Computed values

amorphous InGaZnO4 (cooled at 270 K/ps), In atom (bonded to 5 O at 2.02 to 2.24 Å), defect-free, quenched sample 2 / r2SCAN with semicore states (remark: such values missed their lab check, which had only other elements; a learned potential made the glass) / nuclear quadrupole interaction constant C_Q(¹¹⁵In) 140 MHz